Simulation summary

DFT-HSE06 gives C12H20Cl2N2O2Pd (P2_1) a calculated lowest direct bandgap of 3.66 eV and a calculated E_g (with SOC) of 3.62 eV. DFT-HSE06 gives ThPm3Rb3Se8 (R-3m) (remark: 4f levels left out) a calculated lowest direct bandgap of 2.75 eV, a calculated E_g (with SOC) of 2.60 eV and a calculated spin-orbit-corrected direct band-gap energy of 2.60 eV. DFT-HSE06 gives SrCaS2 (P63/mmc) a calculated lowest direct bandgap of 3.89 eV and a calculated E_g (with SOC) of 3.18 eV. DFT-HSE06 predicts that HfCdTlF7 (Cmcm) has a calculated lowest direct bandgap of 6.36 eV, a calculated E_g (with SOC) of 6.17 eV and a calculated spin-orbit-corrected direct band-gap energy of 6.17 eV. As measured, SnCdSCl2 (orthorhombic) has a band gap of 2.87 eV. DFT-HSE06 predicts that SnCdSCl2 (Cmcm) has a calculated lowest direct bandgap of 3.35 eV, a calculated E_g (with SOC) of 3.28 eV and a calculated spin-orbit-corrected direct band-gap energy of 3.32 eV. DFT-HSE06 gives TiRb3Se3 (C2/m) a calculated lowest direct bandgap of 1.98 eV. DFT-HSE06 predicts that Ba2SrFe2O6 (I4/mmm) has a calculated lowest direct bandgap of 3.50 eV. r²SCAN+rVV10 gives C12H13Br2N3Pd (P-1) a calculated lowest direct bandgap of 2.66 eV. DFT-HSE06 gives Sr3Mn2Cu2Sb4 (P-3m1) a calculated lowest direct bandgap of 1.42 eV. r²SCAN+rVV10 predicts that SrCs2BrCl3 (Immm) has a calculated lowest direct bandgap of 5.39 eV. DFT-HSE06 predicts that NaVTeO6 (P-31c) has a calculated lowest direct bandgap of 3.13 eV, a calculated E_g (with SOC) of 2.99 eV and a calculated spin-orbit-corrected direct band-gap energy of 3.13 eV. DFT-HSE06 predicts that V3Te2Se2 (C2/m) has a calculated lowest direct bandgap of 0.65 eV.